Calculated properties

formula, case, theory, remark, result
reaction CoCp(CO)2* → Co(CO)2* + (Cp)* on Si-terminated CoSi2(111) precovered with 5.4 CH3 per nm², lateral cell area: 1.49 nm², rev-vdW-DF2, this method missed its lab check on clean surfaces' barriers; the surface itself rearranges; DFT didn't follow the whole path, activation energy (Ea) relative to the adsorbed reactant state 0.30 eV; ETS − E(gas-phase reactant) -0.90 eV
the reaction Al(N(CH3)2)(Cp)* → Al(N(CH3)2)* + (Cp)* on Al-terminated NiAl(100), -, RPBE//rev-vdW-DF2, "an adsorbate's ring lies on the surface, and has nearly left its metal; the saddle is mainly another motion than the bond's breaking", activation energy (Ea) relative to the adsorbed reactant state 0.83 eV
the reaction SiHCl3* → SiCl3* + H* on Ru/Si-terminated CsCl-type RuSi(110) precovered with 12.3 O per nm², 0.97 nm² cell, rev-vdW-DF2, "this method missed its lab check on clean surfaces' barriers; the surface itself rearranges; the layer rearranges into a lower form than its reference; the layer has a lower arrangement that the search missed; the barrier may be too high, as the path starts above the reactants' lowest state; counts from the reactant's rearranged layer; the top may be too high, as its layer is in a higher form than the reactant's; the search may have missed a lower arrangement of the layer; may include a further rebuilding of the surface", activation energy (Ea) relative to the adsorbed reactant state 1.68 eV
dissociation of adsorbed SiI3N(CH3)2 into adsorbed SiI2N(CH3)2 and adsorbed I on the Si-terminated (021) surface of ZrSi2 (c < a < b setting), -, rev-vdW-DF2, this method missed its lab check, activation energy (Ea) relative to the adsorbed reactant state 0.02 eV; ETS − E(gas-phase reactant) -1.05 eV
CH2CHC* → CHCHC* + H* on the Al-terminated Ni2Al3(10-11) surface, -, r²SCAN+rVV10//rev-vdW-DF2, the same calculation in rev-vdW-DF2 missed its lab check, activation energy (Ea) relative to the adsorbed reactant state 1.16 eV
reaction MoH2(EtCp)2* → MoH(EtCp)2* + H* on Mo(110) precovered with 9.1 CO per nm², lateral cell area: 1.75 nm², RPBE//rev-vdW-DF2, "an adsorbate's ring lies on the surface, and has nearly left its metal; an adsorbed state may be short-lived; the reactant is unbound in this method, so this means little", activation energy (Ea) relative to the adsorbed reactant state 0.33 eV
CCHCHCHCC* → CCCHCHCC* + H* on Rh(100), -, optB88-vdW//rev-vdW-DF2, the same calculation in rev-vdW-DF2 missed its lab check, activation energy (Ea) relative to the adsorbed reactant state 0.66 eV
the reaction C2* → 2 C* on Si/Ti-terminated Ti5Si3(0001), -, optB88-vdW//rev-vdW-DF2, the same calculation in rev-vdW-DF2 missed its lab check; the program warned about an electronic state; an adsorbed atom has sunk below the surface, activation energy (Ea) relative to the adsorbed reactant state 0.33 eV